C on N's site next to Si on Al's site in wurtzite AlN [P63mc] (charge +1, spin 1/2, about Cs symmetry, nucleus: N with 4 Al at 1.87 to 1.93 Å, 3.07 Å from the atom with the most spin) was studied in HSE, where its ¹⁴N A-tensor eigenvalue of smallest magnitude equals 3.11 MHz, its ¹⁴N principal hyperfine coupling constant (middle by magnitude) equals 3.14 MHz, its A(¹⁴N) principal value (largest in magnitude) equals 14.0 MHz and its core-polarization contribution to the ¹⁴N isotropic hyperfine coupling constant equals -3.47 MHz.